{"compound": "Sr₂PbSn₃Se₉", "space_group": "C2, no. 5", "method": "PBEsol", "mean Pb–neighbor distance (7 nearest neighbors) [Å]": 3.213, "mean Sr–neighbor distance (7 nearest neighbors) [Å]": 3.199}